DFT results

Calculations on Ga3BN3P [P3m1] with PET-OMAD-S (machine-learned potential) yield a formation energy from the elements of -0.54 eV per atom. With PBEsol, we obtain for Ba2LiO3 [Immm] a formation energy from the elements of -2.10 eV per atom. Calculations on Fr2MnI6 [Fm-3m] with HSE06 yield a formation energy from the elements of -1.05 eV per atom. With r²SCAN, we obtain for MnSi2 [P4/mmm] a formation energy from the elements of -0.20 eV per atom. Calculations on KHf2N3 [P-3m1] with r²SCAN yield a formation energy from the elements of -1.70 eV per atom. With PBEsol, we obtain for BaSrAg [I4mm] a formation energy from the elements of -0.16 eV per atom. With r²SCAN, we obtain for VPd [P4/mmm] a formation energy from the elements of -0.19 eV per atom. With HSE06, we obtain for PbCdSn2Te3Se [Pmmm] a formation energy from the elements of -0.37 eV per atom. Calculations on Rb2SiCl6 [Fm-3m] with HSE06 yield a formation energy from the elements of -1.62 eV per atom. With HSE06, we obtain for Heusler TiRu2Al [Fm-3m] a formation energy from the elements of -0.97 eV per atom. With r²SCAN, we obtain for In3B2AsSb4 [R3m] a formation energy from the elements of 0.20 eV per atom. With PBEsol, we obtain for Mo2GeSi3 [P4/mmm] a formation energy from the elements of -0.50 eV per atom.